| compound | symmetry | system | method | surface energy per unit area [J m-2] |
|---|---|---|---|---|
| rhombohedral SrZrB2O6(01-12) surface | #148 | - | r2SCAN+rVV10 | 0.87 |
| LiIr3 | Imm2 | (051) surface | r2SCAN | 2.42 |
| monoclinic Sc4NCl5(100) surface | #12 | - | r2SCAN+rVV10 | 0.25 |
| orthorhombic SnSc2O(101) surface | #62 | - | r2SCAN | 1.04 |
| C15 V2Ta(210) surface | #227 | - | r2SCAN | 2.99 |
| TmIrSn | P-62m | (10-11) surface | r2SCAN | 1.41 |
| orthorhombic Ni5Sc6(001) surface | #71 | spin-restricted | r2SCAN | 1.28 |
| tetragonal Cu2CaSi2(213) surface | #139 | - | PBEsol | 1.42 |
| monoclinic Nb5Ta6(112) surface | #12 | - | r2SCAN+rVV10 | 2.71 |
| orthorhombic Bi6Al2Ca5(100) surface | #55 | - | r2SCAN+rVV10 | 0.67 |
| BaSrHfZrO6 | F-43m | (100) surface | r2SCAN | 1.20 |
| orthorhombic Sn5Ce3(110) surface | #63 | - | r2SCAN | 0.78 |